First-principles data

Q: What does LAK on r2SCAN geometries give for an O atom (bonded to 4 In; 3.32 Å from the defect) at interstitial H (charge -1; as a hydroxyl; nearest metals In at 2.7 Å, In at 2.8 Å, In at 2.8 Å, In at 3.0 Å and In at 3.0 Å) in a-InGaZnO (In:Ga:Zn = 10:1:1) (remark: such values missed their lab check; a learned potential made the glass; metals trap two of the electrons, and in HSE06 such forms are almost never as stable as charge +1; includes a lasting rearrangement of the glass)?
A: The ¹⁷O quadrupolar coupling constant C_Q is 2.63 MHz.

Q: What does transition-state theory on rev-vdW-DF2//r2SCAN+rVV10 give for the etch step *TaF2 + *F → TaF3(g) (the Ta is an adatom, and takes F from the terrace) on Ta(110) whose terrace holds 7.3 F atoms per nm² (1.23 nm² cell) (remark: not checked against measurements; the products lie above the transition state)?
A: The log10(k/s⁻¹) for barrier crossing at 25 °C is -2.6, the log10(k/s⁻¹) for barrier crossing at 250 °C is 4.2 and the log10(k/s⁻¹) for barrier crossing at 600 °C is 7.8.

Q: What does r2SCAN+rVV10 give for the ligand transfer F* + Hhfac → hfac* + HF, which hands hfac to the added Ga atom (originally bonded to 6 F) on GaF₃(011̄2) surface with one added formula unit of GaF₃ (2.01 nm² cell)?
A: The zero-point energy correction to the activation barrier, relative to the adsorbed state is -0.07 eV, the zero-point correction to the apparent activation barrier, measured from the separated reactants is -0.06 eV and the ZPVE correction to the adsorption energy before reaction is 0.01 eV.

Task: estimate the r2SCAN+rVV10 result for the band of the Si-H stretch of SiH bonded to Ge and two Si (one mode per cell) at the reacting site after the step SiHCl3(g) → SiCl3* + H* (at the two atoms of one dimer (bare Si and bare Ge)) on Si(001)-2×1 surface without adsorbates (2.4 nm² cell) (remark: the product may have lower forms).
Answer: mean length of the bonds involved in the stretch 1.491 Å and k∥ (Cartesian, interatomic, along the bond) 16.3 eV/Å²

Task: estimate the r2SCAN molecular dynamics result for the recoil ejection of Ti from the surface of initially bare TiN(100), with N replaced by 2 O at 5.6 per nm² (kick along the outward normal to the Ti atom, which has 1 Ti-N and 4 Ti-O bonds to the surface and is outermost, 0.71 nm² cell at 0 K) (remark: not checked against measurements; the free atom's calculated spin isn't the real one's).
Answer: estimated kinetic energy remaining in the outward motion of Ti once free of the surface, given a recoil of 14.67 eV 0.35 eV

Q: What does r2SCAN on HSE06 geometries give for Mg substituting for Si adjacent to vanadium substituting for Si in 4H-SiC (4H polytype, charge -2, spin 1/2, on the quasi-cubic site of Si and the quasi-cubic site of Si, about C1 symmetry, nucleus: Si with 4 C at 1.81 to 1.90 Å, 3.1 Å from the atom with the most spin)?
A: The Voronoi atomic spin population ρ is 0.008 electrons.

Q: What does HSE06 ΔSCF on r2SCAN+rVV10 geometries give for a Cl atom (bonded to Zr, and to Ge of the surface) of intact adsorbed ZrCl4 on clean Ge(100)-p(2×2) with buckled dimers (coverage 0.78 per nm²) (remark: not checked against measurements)?
A: The ΔBE(Cl 2p3/2) vs. Cl bonded to Zr in ZrCl₄(g) is -2.03 eV.

Task: estimate the PBEsol on r2SCAN geometries result for molybdenum interstitial in amorphous La₂Si₂O₇ (charge +4, Fermi level at mid-gap, mean over cells' lowest sites) (remark: not checked against measurements; a learned potential made the glass).
Answer: insertion energy relative to bulk Mo 0.65 eV and solution energy (atomic Mo reference) -6.46 eV